BeSr3N2O (No. 123), (110) facet, d_slab = 5.3 Å
functional: HSE06 hybrid DFT
average nearest-neighbour interatomic distance: 2.041 Å
separation of the film's two opposite outermost atomic planes: 2.787 Å
shortest nearest-neighbor distance: 1.553 Å

PtCo2, slab cut parallel to the (110) plane, film thickness ~7 Å, {100}-oriented with respect to the parent cubic axes, Fe in place of the outermost Co
functional: GGA-PBEsol
average nearest-neighbour interatomic distance: 2.452 Å
out-of-plane distance between the outermost atoms: 5.683 Å
distance from a substituent to the closest unsubstituted atom of the slab: 2.389 Å

Y6Ru5Ag (Immm), (001) surface, 7.2 Å film
functional: r2SCAN meta-GGA
average nearest-neighbour interatomic distance: 2.897 Å
separation of the film's two opposite outermost atomic planes: 5.053 Å
shortest nearest-neighbor distance: 2.809 Å

SnAu2SrSe4 (No. 23), (010) facet, d_slab = 19.7 Å
functional: r2SCAN meta-GGA
average nearest-neighbour interatomic distance: 2.547 Å
separation of the film's two opposite outermost atomic planes: 18.94 Å
shortest nearest-neighbor distance: 2.438 Å